Computed values

Formula & Space group & System & Method & Remark & Result \\
\hline
CaCuSn3 & Cmmm & (001) surface, ending in half a plane of CaSn over CuSn2 & r²SCAN & - & vertical relaxation of surface calcium (negative towards the centre of the slab) -0.38 Å; vertical relaxation of surface tin (negative towards the centre of the slab) 0.10 Å \\
SrZnPF & P4/nmm & point defect V_F, in the growth environment that most promotes this defect & r²SCAN with HSE06 band edges & - & formation energy ΔE_f with the Fermi level at the center of the bandgap 0.42 eV \\
GeAsSe(100) surface & C2/m & terminated by Se over As & r²SCAN+rVV10 & - & theoretical surface band gap 0.65 eV \\
alpha-Al2O3 & - & C_O-C_Al & PBE0 & the host may rearrange around C_Al–C_O(+4); a level of C_Al–C_O may be missing & E(4+/3+) - E_VBM 1.85 eV \\